We ran one-shot HSE06 on r2SCAN+rVV10 orbitals and geometries on a vacuum-separated HfO$_2$ (001) slab containing 8 cation planes and constructed from the non-centrosymmetric orthorhombic structure (space group Pca2_1) (polar along c, 1×2 lateral cell, O²⁻ excess on the positive face and equal deficit on the negative face, each 1 per 52 Å²) (remark: not checked against measurements; the k-mesh can miss a band edge) and found that its ionization potential of the positively poled surface is 8.11 eV, its ionization potential of the negatively polarized surface is 8.11 eV, its electron affinity (positive polarization face) is 2.98 eV, its electron affinity E$_{vac}$ − E$_C$ on the side with negative bound polarization charge is 2.98 eV and its calculated energy band gap (counting any surface states) is 5.14 eV. We ran r2SCAN+rVV10 on a vacuum-separated ZrO$_2$ (110) slab containing 3 cation planes and constructed from the cubic structure (space group Fm-3m) (both faces clean, not allowed to lower its symmetry) (remark: not checked against measurements; keeps its phase only while its symmetry is held; the k-mesh can miss a band edge) and found that its ionization energy averaged over both surfaces is 4.44 eV, its electron affinity averaged over both surfaces is 1.83 eV and its calculated energy band gap (counting any surface states) is 2.60 eV. We ran one-shot HSE06 on r2SCAN+rVV10 orbitals and geometries on an isolated slab with 8 metal-atom layers built from bulk P21/c Hf$_{0.5}$Zr$_{0.5}$O$_2$ in the (011) orientation (alternating Hf/Zr layers, coverage of 3 H$_2$O per 38 Å² surface cell on each side) (remark: this method missed its lab check; sensitive to the arrangement of H; the k-mesh can miss a band edge) and found that its E$_{vac}$ − E$_{VBM}$(bulk) on the side with the higher vacuum level is 6.69 eV and its E$_{vac}$ − E$_{VBM}$(bulk) on the side with the lower vacuum level is 6.64 eV.